r2SCAN meta-GGA predicts that TaNiP8 (P-31c) has a cell volume per atom of 15.2 Å3/atom.